Simulation summary

At the HSE06 on r2SCAN geometries level, a Zn atom (with a share of the trapped electrons; neighbours O at 1.96 and 2.00 Å; nearest metal Ga at 2.49 Å; 1.65 Å from the defect) at an O vacancy (charge 0; the missing O was bonded to 2 Ga and 2 Zn; nearest metals Ga at 1.4 Å, Zn at 1.6 Å, Zn at 2.3 Å, Ga at 2.4 Å and Zn at 3.5 Å) in amorphous InGaZnO4 (remark: such values missed their lab check; a learned potential made the glass) shows a ⁶⁷Zn NQCC (C_Q) of 38.6 MHz and a ηQ of 0.71. According to LAK on r2SCAN geometries, a Zn atom (bonded to 4 O; 3.83 Å from the defect) at an O vacancy (charge +2; the missing O was bonded to 2 In and 2 Zn; nearest metals Zn at 2.0 Å, Zn at 2.4 Å, In at 2.4 Å, In at 2.7 Å and Zn at 3.0 Å) in amorphous In-Ga-Zn-O (In:Ga:Zn = 5:1:6) (remark: such values missed their lab check; a learned potential made the glass) has a ⁶⁷Zn NQCC (C_Q) of -16.8 MHz. According to r2SCAN meta-GGA, a Zn atom (bonded to 4 O; 2.96 Å from the defect) at an O vacancy holding one H (charge +1; as H on metal; the missing O was bonded to 3 In and 1 Zn; nearest metals In at 2.0 Å, In at 2.2 Å, Zn at 2.3 Å, In at 2.4 Å and Zn at 3.2 Å) in amorphous In-Ga-Zn-O (In:Ga:Zn = 4:1:1) (remark: such values missed their lab check; a learned potential made the glass) has a ⁶⁷Zn NQCC (C_Q) of -14.9 MHz and a ηQ of 0.74. At the r2SCAN meta-GGA level, a Zn atom (bonded to 4 O; 2.79 Å from the defect) at interstitial H (charge +1; as a hydroxyl; nearest metals Zn at 2.5 Å, In at 2.7 Å, Zn at 2.8 Å, Ga at 3.0 Å and Zn at 3.0 Å) in amorphous In-Ga-Zn-O (In:Ga:Zn = 1:3:2) (remark: such values missed their lab check; a learned potential made the glass) shows a ⁶⁷Zn NQCC (C_Q) of -22.1 MHz and a ηQ of 0.72. At the r2SCAN meta-GGA level, a Zn atom (bonded to 4 O at 1.94 to 2.02 Å) (the highest in coupling of 3 such) in amorphous Ga-Zn oxide (Ga:Zn = 1:2) (defect-free, quenched sample 2) (remark: such values missed their lab check; a learned potential made the glass) shows a ⁶⁷Zn NQCC (C_Q) of 20.2 MHz and a ηQ of 0.44. At the r2SCAN meta-GGA level, a Zn atom (bonded to 5 O; to 4 O without the defect; 3.49 Å from the defect) at an O vacancy holding two H (charge 0; as two H on metals; the missing O was bonded to 4 Zn; nearest metals Zn at 1.9 Å, Zn at 2.0 Å, Zn at 2.1 Å, Zn at 2.1 Å and Zn at 3.7 Å) in amorphous In-Ga-Zn-O (In:Ga:Zn = 1:1:4) (remark: such values missed their lab check; a learned potential made the glass; includes a lasting rearrangement of the glass) shows a ⁶⁷Zn NQCC (C_Q) of 16.5 MHz and a ηQ of 0.48. At the HSE06 on r2SCAN geometries level, a Zn atom (bonded to 4 O; to 5 O without the defect; 1.99 Å from the defect) at an O vacancy (charge 0; the missing O was bonded to 1 In and 3 Zn; nearest metals In at 1.7 Å, Zn at 2.0 Å, Zn at 2.3 Å, Zn at 2.5 Å and Zn at 3.4 Å) in amorphous In-Ga-Zn oxide (In:Ga:Zn = 3:1:2) (remark: such values missed their lab check; a learned potential made the glass; it may ionize in a larger cell) shows a ⁶⁷Zn NQCC (C_Q) of 12.4 MHz. According to LAK on r2SCAN geometries, a Zn atom (bonded to 4 O; 3.45 Å from the defect) at interstitial H (charge +1; as a hydroxyl; nearest metals Zn at 2.5 Å, Zn at 2.5 Å, Zn at 2.5 Å, Zn at 2.6 Å and Zn at 2.7 Å) in amorphous In-Zn mixed oxide with a molar In-to-Zn ratio of 1:5 (remark: such values missed their lab check; a learned potential made the glass) has a ⁶⁷Zn NQCC (C_Q) of -24.7 MHz. At the HSE06 on r2SCAN geometries level, a Zn atom (bonded to 4 O; 3.95 Å from the defect) at an O vacancy holding one H (charge -1; as H on metal; the missing O was bonded to 1 In, 1 Ga and 1 Zn; nearest metals Ga at 1.8 Å, Zn at 2.0 Å, In at 2.5 Å, Zn at 3.0 Å and Zn at 3.3 Å) in amorphous In-Ga-Zn-O (In:Ga:Zn = 2:1:2) (remark: such values missed their lab check; a learned potential made the glass; it may ionize in a larger cell; metals trap two of the electrons, and in HSE06 such forms are almost never as stable as charge +1; includes a lasting rearrangement of the glass) shows a ⁶⁷Zn NQCC (C_Q) of 18.5 MHz. At the r2SCAN meta-GGA level, a Zn atom (bonded to 3 O; to 4 O without the defect; 1.56 Å from the defect) at an O vacancy (charge 0; the missing O was bonded to 1 Ga and 3 Zn; nearest metals Zn at 1.5 Å, Zn at 1.6 Å, Zn at 1.6 Å, Ga at 2.7 Å and In at 3.5 Å) in amorphous In-Ga-Zn-O (In:Ga:Zn = 1:2:1) (remark: such values missed their lab check; a learned potential made the glass) shows a ⁶⁷Zn NQCC (C_Q) of 23.3 MHz and a ηQ of 0.22. At the r2SCAN meta-GGA level, a Zn atom (bonded to 4 O and 1 H; to 5 O without the defect; 2.20 Å from the defect) at an O vacancy holding one H (charge -1; as H on metal; the missing O was bonded to 2 Ga and 2 Zn; nearest metals Ga at 1.8 Å, Ga at 2.2 Å, Zn at 2.4 Å, Zn at 2.6 Å and Zn at 2.9 Å) in amorphous In-Ga-Zn-O (In:Ga:Zn = 1:3:6) (remark: such values missed their lab check; a learned potential made the glass; metals trap two of the electrons, and in HSE06 such forms are almost never as stable as charge +1) shows a ⁶⁷Zn NQCC (C_Q) of -21.0 MHz and a ηQ of 0.37. At the LAK on r2SCAN geometries level, a Zn atom (bonded to 4 O at 1.94 to 2.02 Å) in amorphous In-Zn mixed oxide with a molar In-to-Zn ratio of 1:1 (sample 4, generated by quenching, no defect introduced) (remark: such values missed their lab check; a learned potential made the glass) shows a ⁶⁷Zn NQCC (C_Q) of -14.6 MHz.